First-principles data

* BaPdCuAl5 in Imm2: r2SCAN calculated band gap 0.00 eV
* CsRb2I3 in P-3m1: HSE06 calculated band gap 4.93 eV